{"formula": "Rh₂RuCuSc₈", "sg": "I4/mmm, tetragonal", "xc": "r²SCAN", "density of states within about 0.4 eV of the Fermi energy [states/eV per atom]": 0.987}
{"formula": "AlBNSb", "sg": "Pmm2, orthorhombic", "xc": "HISS+SOC", "density of states within about 0.2 eV of the Fermi energy [states/eV per atom]": 0.183, "average electron speed at the Fermi level [10⁵ m/s]": 8.881}